{"compound": "orthorhombic Be2PN3", "space_group": "Cmc2_1", "system": "+0.75% uniaxial strain along [001]", "method": "r2SCAN", "theoretical Eg [eV]": 5.50}
{"compound": "hexagonal SnGaZn2Zr2", "space_group": "P-6m2", "method": "PBEsol", "incompressibility [GPa]": 116}
{"compound": "monoclinic PdCaBa", "space_group": "P2_1/m", "system": "on the lattice of BaCaNi", "method": "PBEsol", "mean density of states in a window of roughly ±0.2 eV centred on EF [states/eV per atom]": 0.512}
{"compound": "orthorhombic CaSrCl4", "space_group": "Cmmm", "method": "ωB97X", "theoretical Eg [eV]": 11.25}